| crystal | system | theory | remark | result |
|---|---|---|---|---|
| hydroxylated monoclinic HfO2(001), with 7.6 bridging OH per nm² | reaction O-H* + O-Ta(NMe2)4* → (O)2Ta(NMe2)3* + HNMe2 (later ligand exchange; following O-H* + Ta(NMe2)5 → O-Ta(NMe2)4* + HNMe2; the grafted Ta is bonded to two O and one OH of the surface), 1.06 nm² cell | rev-vdW-DF2//r²SCAN+rVV10 | r2SCAN+rVV10 missed its lab check on barriers; a higher saddle may lie on the way | activation barrier 0.27 eV; reverse barrier (from the adsorbed products) 1.14 eV |
| low-cristobalite SiO₂ (101) facet terminated by single silanols at 4.9/nm² | N atom (in Cl3H2NW; bonded to 2 H and W) of the adsorbed product of the step O-WCl4* + NH3 → O-WCl3(NH2)* + HCl (earlier: WCl5 binds at O-H and loses Cl as HCl), coverage 0.61 per nm² | r²SCAN+rVV10 | the product may have lower forms | bond length N-H 1.01 Å; bond length N-W 1.89 Å; height above the adsorbate-free surface's top heavy atom 2.6 Å |